Simulation summary

We ran PBE+D3(BJ) on Nb2W2S6TeSe [Pm] and found that its E_mix (ref. NbWS3Te and NbWS3Se, both Pmm2) is 1.557 meV per atom.